Calculated properties

Q: What does PBEsol on HSE06 geometries give for H_i–Va_Si in Si (charge 0, spin 1/2, about Cs symmetry, nucleus: Si with 4 Si at 2.35 to 2.36 Å, 3.81 Å from the atom with the most spin, mean of 2 alike)?
A: The atomic spin population (Voronoi partitioning) is 0.037 electrons.